isolated slab with 6 metal-atom layers built from bulk P42/nmc ZrO2 in the (101) orientation, indexed on a 3.6 × 3.6 × 5.2 Å cell, with 2 H2O taken up on each face, doped with 2 La for Zr and 1 O vacancy per 45 Å² cell, dopants in the outermost cation layer
functional: LDA on r2SCAN+rVV10 geometries
remark: not checked against measurements; includes a lasting rearrangement of the host
ΔE_sol(La) (hex. La2O3 in, monoclinic ZrO2 out): -0.872 eV per La